Calculated properties

compound; symmetry; case; method; isotropic on-site force constant of Sb [eV/Å²]
zinc-blende BP; F-43m; Sb on P's site, neutral; r²SCAN; 23.4